## Zr2FeB2 (P4/mbm), [001], [100] shear strain component = +3.6%
WC results
magnetization M: 0.05 μB per atom

## η-Cu2In (P63/mmc)
DFT (PBEsol) results
mean atomic volume: 14.8 A^3/atom

## TaNbSe5 (Cmcm)
vdW-DF-cx results
formation energy: -0.14 eV/atom

## HfTi3Si3Ge (Pm), uniaxial [001] strain of +2%
DFT (PBE) results
longest Si bond length in the first coordination shell: 2.881 angstrom
strain averaged over the two transverse directions: -0.556 %